vdW-DF2 predicts that CsHS in P2$_{1}$/m (keeping the CsHSe lattice) has a CBM effective mass of 0.38 m_e. SG4 gives C3H9ClSi in P21/m (+3% biaxial strain in the (100) plane, other dimensions held) a CBM effective mass of 0.57 m_e. LDA predicts that Kr in P6$_{3}$/mmc has a CBM effective mass of 0.39 m_e. Experimentally, Kr (solid, Fm-3m) has an electron mass of 0.5 m_e (from Wannier series of methyl iodide impurity, impurity absorption spectra). r2SCAN predicts that AsO$_{8}$Sc$_{2}$V in I$\bar{4}$ has a CBM effective mass of 3.49 m_e. PBEsol gives CdH$_{10}$K$_{6}$Zn in I$\bar{4}$2m (biaxial ε$_{∥}$ = -2%, (001) plane) a CBM effective mass of 0.58 m_e. HSE06 gives HfO$_{4}$Zr in Cmmm (remark: doubtful) a CBM effective mass of 0.84 m_e. LDA gives C$_{8}$H$_{12}$S$_{4}$ in P$\bar{1}$ (at 1.5 gigapascals) (remark: doubtful) a CBM effective mass of 1.95 m_e. mBEEF predicts that Ba$_{2}$PbTe$_{3}$ in P$\bar{3}$m1 has a CBM effective mass of 0.33 m_e. PBEsol predicts that AuF$_{6}$I in R$\bar{3}$ (remark: doubtful) has a CBM effective mass of 0.55 m_e. r2SCAN gives GaN$_{2}$Sc in Cm (keeping the ScAlN$_{2}$ lattice) (remark: doubtful) a CBM effective mass of 0.31 m_e. HSE06 predicts that LiH$_{3}$N$_{3}$C$_{3}$Se$_{3}$Cl in R3m (remark: doubtful) has a CBM effective mass of 1.44 m_e. r²SCAN+D3(BJ) predicts that As$_{2}$S$_{2}$Se in R$\bar{3}$m (keeping the Sc$_{2}$S$_{2}$Se lattice) has a CBM effective mass of 0.18 m_e. HSE06 gives K$_{2}$O$_{4}$PTl in Imm2 (biaxial ε$_{∥}$ = +1.5%, (001) plane) a CBM effective mass of 0.92 m_e. r²SCAN+D3(BJ)-ATM+SOC gives C12H6Se6 in C2/c a CBM effective mass of 2.02 m_e. TASK predicts that Al$_{2}$As$_{6}$GaIn$_{3}$ in Cm has a CBM effective mass of 0.10 m_e. LAK predicts that K$_{2}$O$_{7}$PbSn$_{2}$Sr in P3 has a CBM effective mass of 0.70 m_e. r2SCAN predicts that rhombohedral Al$_{4}$C$_{3}$ in R$\bar{3}$m (shear strain of +2.4% between the [1$\bar{1}$00] and [11$\bar{2}$0] directions) (remark: doubtful) has a CBM effective mass of 0.35 m_e. r²SCAN+rVV10 gives C30H12O4 in P-1 (at 6 GPa) a CBM effective mass of 1.84 m_e. GLLB-SC predicts that F$_{3}$GaH$_{3}$N in Aem2 (biaxial ε$_{∥}$ = +1.5%, (010) plane) has a CBM effective mass of 0.61 m_e. PBEsol gives BiNb$_{2}$O$_{10}$Ta in Cm (at 8 gigapascals) (remark: doubtful) a CBM effective mass of 1.66 m_e. optPBE-vdW predicts that CoYZn$_{4}$ in F$\bar{4}$3m (at 5 gigapascals) (remark: doubtful: the gap is so narrow that the bands may be inverted) has a CBM effective mass of 0.85 m_e. vdW-DF2 predicts that AgCrLiO$_{4}$ in I$\bar{4}$ has a CBM effective mass of 2.18 m_e. optB88-vdW predicts that Ag3Zn2F7 in I4/mmm (at 4 GPa) has a CBM effective mass of 0.40 m_e. PBEsol gives CdMgS$_{2}$ in P3m1 a CBM effective mass of 0.19 m_e.